Calculated properties

Task: estimate the HSE06+D3 result for SeOCl2 (#29).
Answer: electron effective mass 1.57 mₑ